DFT results

CrCmO3 [Pnma] by hybrid DFT (HSE06) → theoretical direct band gap 4.38 eV, theoretical band gap with SOC 4.14 eV
K2Ag2SnTe4 [Fmm2] by r2SCAN+rVV10 → atomic volume 31.6 A^3/atom